DFT results

When CsKPH$_5$ in Cm is calculated with DD-RSH-CAM, the calculated E$_g$ (direct) is 4.676 eV.

We ran hybrid DFT (HSE06) on BeCd$_6$Te$_7$ in R3 and found that its calculated E$_g$ (direct) is 1.789 eV and its hole eff. mass (directional harmonic avg.) is 0.246 m₀.

We ran hybrid DFT (HSE06) on SnTiPt$_2$Se$_8$ in P2/m and found that its calculated E$_g$ (direct) is 0.884 eV and its hole eff. mass (directional harmonic avg.) is 0.500 m₀.

We ran M11 on GeF$_4$ in I-43m (at 2 GPa) and found that its calculated E$_g$ (direct) is 13.95 eV.

We ran DFT (PBEsol) on Sr$_4$Ti$_3$O$_{10}$ in I4/mmm (+3% shear strain between [110] and [001]) and found that its calculated E$_g$ (direct) is 2.084 eV.

When C$_{14}$H$_{24}$Si$_2$ in C2/m is calculated with DFT (LDA), the calculated E$_g$ (direct) is 4.457 eV.

We ran DFT (PBEsol) on H$_2$CdF$_4$ in C2/m (at 7.5 GPa) and found that its calculated E$_g$ (direct) is 4.816 eV.

We ran DFT (PBEsol) on Bi$_2$TeO$_6$ in Cmce (+2% uniaxial strain along [010]) and found that its calculated E$_g$ (direct) is 1.410 eV.